When a two-dimensional crystal of SiSe2 (P-4m2) (2-layer stack) is calculated with LDA (VWN), the mean electron mass is 0.22 electron masses.

When BaSrZnSeO6 (F-43m) is calculated with DFT (r2SCAN), the mean electron mass is 0.18 electron masses.

We ran HISS on a two-dimensional crystal of Pb2CdO2I2 (C2/m) (1-layer slab) and found that its mean electron mass is 0.40 electron masses.

When Zr2Sn3S7Se3 (Cm) is calculated with r2SCAN+D3(BJ), the mean electron mass is 0.85 electron masses.

When Rb2ZrBrCl5 (I4mm) is calculated with MS1 (remark: doubtful), the mean electron mass is 2.30 electron masses.

We ran DFT (r2SCAN) on YScNb2O8 (P2) (remark: doubtful) and found that its mean electron mass is 2.25 electron masses.

When Rb2Tl3AgO2S (Pmm2) is calculated with DFT (r2SCAN) (remark: doubtful: the gap is so narrow that the bands may be inverted), the mean electron mass is 0.55 electron masses.

We ran N12 on La2SeS3 (Imm2) and found that its mean electron mass is 0.54 electron masses.

When beta-CuI (P-3m1) is calculated with HSE06+D3, the mean electron mass is 0.24 electron masses. As measured, CuI (cubic (Td)) has an electron mass of 0.3 m_e (single crystal).

We ran OFR2 on Cu2In2SiGeSe8 (C2) and found that its mean electron mass is 0.17 electron masses.

We ran DFT-PBEsol on K8NaLi3P4 (Imm2) and found that its mean electron mass is 0.17 electron masses.

When a two-dimensional crystal of HfTeHI (R3m) (1-layer slab) is calculated with HSE06+D3(BJ), the mean electron mass is 1.00 electron masses.